DFT results

| crystal | space group | system | theory | energy relative to the unstrained cell [meV/atom] | mean in-plane stress, positive in tension [GPa] |
|---|---|---|---|---|---|
| cubic Ga1 Li2 Rh1 | F-43m, #216 | -1.5% biaxial strain in the (001) plane | PET-OMat-S (machine-learned potential) | 1.401 | -1.080 |